First-principles data

Within HSE06 on r²SCAN geometries, an O atom (bonded to 1 In, 1 Ga and 1 Zn; 2.55 Å from the defect) at an O vacancy (charge 0; the missing O was bonded to 1 In, 1 Ga and 1 Zn; nearest metals Ga at 1.5 Å, In at 1.8 Å, Zn at 2.5 Å, Ga at 3.3 Å and Ga at 3.5 Å) in In-Ga-Zn oxide (amorphous, 1:4:1 metal atomic ratio) (remark: such values missed their lab check; a learned potential made the glass) is found to have a ¹⁷O C_Q of 4.99 MHz.

An O atom (bonded to 1 Ga and 3 Zn; 3.63 Å from the defect) at interstitial H (charge +1; as a hydroxyl; nearest metals Ga at 2.4 Å, Zn at 2.4 Å, Ga at 2.7 Å, Ga at 2.7 Å and Zn at 2.9 Å) in Ga-Zn-O in the amorphous phase (Ga:Zn at. ratio 1:1) was studied in HSE06 on r²SCAN geometries (remark: such values missed their lab check; a learned potential made the glass; includes a lasting rearrangement of the glass), where its ¹⁷O C_Q equals 3.25 MHz.

An O atom (bonded to 3 In; 3.69 Å from the defect) at interstitial H (charge +1; as a hydroxyl; nearest metals Zn at 2.4 Å, Zn at 2.5 Å, Zn at 2.6 Å, Ga at 2.9 Å and Zn at 3.2 Å) in In-Ga-Zn oxide (amorphous, 2:1:3 metal atomic ratio) was studied in r2SCAN (remark: such values missed their lab check; a learned potential made the glass; includes a lasting rearrangement of the glass), where its ¹⁷O C_Q equals 3.92 MHz and its quadrupolar asymmetry parameter η_Q equals 0.34.

Within r2SCAN, an O atom (bonded to 3 Ga; 3.00 Å from the defect) at an O vacancy (charge +2; the missing O was bonded to 3 Ga; nearest metals Ga at 2.1 Å, Ga at 2.6 Å, Ga at 2.7 Å, Ga at 2.9 Å and Ga at 3.8 Å) in Ga-Zn-O in the amorphous phase (Ga:Zn at. ratio 5:1) (remark: such values missed their lab check; a learned potential made the glass; includes a lasting rearrangement of the glass) is found to have a ¹⁷O C_Q of 4.31 MHz and a quadrupolar asymmetry parameter η_Q of 0.35.

Within HSE06 on r²SCAN geometries, an O atom (bonded to 2 In and 1 Ga; 3.51 Å from the defect) at an O vacancy (charge +2; the missing O was bonded to 3 In; nearest metals In at 1.8 Å, In at 2.1 Å, In at 2.5 Å, In at 3.3 Å and Ga at 3.3 Å) in In-Ga-O in the amorphous phase (In:Ga at. ratio 2:1) (remark: such values missed their lab check; a learned potential made the glass; includes a lasting rearrangement of the glass) is found to have a ¹⁷O C_Q of 4.31 MHz.

An O atom (bonded to 2 In and 1 Ga; to 2 In and 2 Ga without the defect; 2.98 Å from the defect) at an O vacancy holding one H (charge +1; as H on metal; the missing O was bonded to 1 In, 1 Ga and 1 Zn; nearest metals Ga at 1.9 Å, Zn at 1.9 Å, In at 2.2 Å, Ga at 3.5 Å and Ga at 3.5 Å) in amorphous phase of InGaZnO4 (3 K/ps quench) was studied in LAK on r²SCAN geometries (remark: such values missed their lab check; a learned potential made the glass), where its ¹⁷O C_Q equals 3.71 MHz.

Within LAK on r²SCAN geometries, an O atom (bonded to 3 In and 1 Zn; 2.74 Å from the defect) at an O vacancy holding one H (charge +1; as H on metal; the missing O was bonded to 2 In and 1 Zn; nearest metals Zn at 1.9 Å, In at 2.2 Å, In at 2.6 Å, Zn at 2.7 Å and In at 3.3 Å) in amorphous In-Zn oxide (In:Zn = 5:1) (remark: such values missed their lab check; a learned potential made the glass; includes a lasting rearrangement of the glass) is found to have a ¹⁷O C_Q of 2.05 MHz.

An O atom (bonded to 2 In and 1 Ga; 3.07 Å from the defect) at an O vacancy holding one H (charge +1; as H on metal; the missing O was bonded to 2 In and 1 Ga; nearest metals Ga at 1.9 Å, In at 2.7 Å, Ga at 3.0 Å, Ga at 3.2 Å and In at 3.2 Å) in amorphous In-Ga oxide (In:Ga = 1:2) was studied in LAK on r²SCAN geometries (remark: such values missed their lab check; a learned potential made the glass), where its ¹⁷O C_Q equals 5.40 MHz.

An O atom (bonded to 2 In and 1 Ga; 2.25 Å from the defect) at an O vacancy (charge +2; the missing O was bonded to 1 In and 2 Ga; nearest metals Ga at 2.1 Å, In at 2.3 Å, Ga at 2.4 Å, Ga at 3.0 Å and In at 3.5 Å) in amorphous In-Ga oxide (In:Ga = 1:1) was studied in LAK on r²SCAN geometries (remark: such values missed their lab check; a learned potential made the glass), where its ¹⁷O C_Q equals 4.70 MHz.

Within HSE06 on r²SCAN geometries, an O atom (bonded to 4 In; to 3 In and 1 Ga without the defect; 2.98 Å from the defect) at an O vacancy with one H 6.0 Å away (charge -1; as H on metal; the missing O was bonded to 1 In and 2 Ga; the metals nearest to the vacant site are In at 2.0 Å, Zn at 2.3 Å, Ga at 2.5 Å, Ga at 3.0 Å and In at 3.1 Å) in In-Ga-Zn oxide (amorphous, 2:3:1 metal atomic ratio) (remark: such values missed their lab check; a learned potential made the glass; it may ionize in a larger cell; metals trap two of the electrons, and in HSE06 such forms are almost never as stable as charge +1) is found to have a ¹⁷O C_Q of 3.77 MHz.

An O atom (bonded to 3 In; 2.78 Å from the defect) at an O vacancy holding one H (charge -1; as H on metal; the missing O was bonded to 2 In and 1 Zn; nearest metals In at 1.4 Å, In at 2.0 Å, Zn at 3.1 Å, Zn at 3.2 Å and In at 3.7 Å) in In-Zn-O in the amorphous phase (In:Zn at. ratio 2:1) was studied in LAK on r²SCAN geometries (remark: such values missed their lab check; a learned potential made the glass; metals trap two of the electrons, and in HSE06 such forms are almost never as stable as charge +1; includes a lasting rearrangement of the glass), where its ¹⁷O C_Q equals 4.97 MHz.

Within r²SCAN with semicore states, an O atom (bonded to 3 In and 2 Zn at 1.96 to 2.37 Å) in In-Zn-O in the amorphous phase (In:Zn at. ratio 1:3) (melt-quench model no. 5, without defects) (remark: such values missed their lab check; a learned potential made the glass; the sign means little, as η is near 1) is found to have a ¹⁷O C_Q of -2.74 MHz.